Q: What does HSE12 give for Ge substituting for Si in HfRh4Zn2Si (space group P4/mmm) (1 in 4)?
A: The DOS within ~0.4 eV of EF is 0.167 states/eV per atom.

Task: estimate the MS-B86bl result for Ti4Si2CN (space group P-3m1).
Answer: DOS within ~0.4 eV of EF 0.394 states/eV per atom

Task: estimate the DFT-PBEsol result for W2ULaB8 (space group Amm2, #38).
Answer: DOS within ~0.4 eV of EF 0.582 states/eV per atom, electron spin polarization in an energy window around EF 12.84 %, largest local spin magnetic moment μ_spin 0.366 μB and excess enthalpy over a mechanical mixture of Cmmm UWB4 and Cmmm LaWB4 20.32 meV atom⁻¹

Q: What does DFT (LDA) give for Ti2ZnN (space group P63/mmc)?
A: The DOS within ~0.4 eV of EF is 0.563 states/eV per atom.

Task: estimate the DFT-r2SCAN result for Fe3Mn3Ge2 (space group P-6m2, #187).
Answer: DOS within ~0.4 eV of EF 0.724 states/eV per atom, electron spin polarization in an energy window around EF -34.11 % and largest local spin magnetic moment μ_spin 3.418 μB

Q: What does DFT-PBEsol give for Ge at the Al position (Ge_Al) in AlV7 (space group R-3m, #166) (1 in every 4 substituted)?
A: The DOS within ~0.4 eV of EF is 1.296 states/eV per atom.

Q: What does DFT (LDA) give for PdSrSb (space group P63/mmc, #194)?
A: The DOS within ~0.4 eV of EF is 0.697 states/eV per atom.

Q: What does DFT-r2SCAN give for P at the Bi position (P_Bi) in BiNiLa (space group P63/mmc, #194) (1 in every 12 substituted)?
A: The DOS within ~0.4 eV of EF is 0.485 states/eV per atom.